crystal	system	theory	remark	onset energy of the oxygen K-edge NEXAFS spectrum at the 0.25 Mb level [eV]	centroid energy of the O K-edge absorption spectrum between 528 and 548 eV [eV]	O K-edge XANES peak energy (peak 1 of 4) [eV]	O K-edge NEXAFS peak energy (2nd peak out of 4) [eV]	position of the 3rd of 4 oxygen K-edge X-ray absorption peaks [eV]	O K-edge XAS peak position (4th of 4 peaks) [eV]
amorphous InGaZnO4 (cooled at 270 K/ps)	O atom (of a hydroxyl; neighbours Zn at 1.97 Å (which has 5 O), In at 2.13 Å (6 O); H at 0.984 Å; 0.98 Å from the defect) at interstitial H (charge +1; as a hydroxyl; nearest metals Zn at 2.3 Å, In at 2.6 Å, Ga at 2.6 Å, Zn at 2.7 Å and In at 3.0 Å), 1 eV broadening, energy scale calibrated to ZnO's measured peak	LAK with a full core hole on r2SCAN geometries	such values missed their lab check; a learned potential made the glass	532.79	539.50	535.0	537.2	539.0	545.7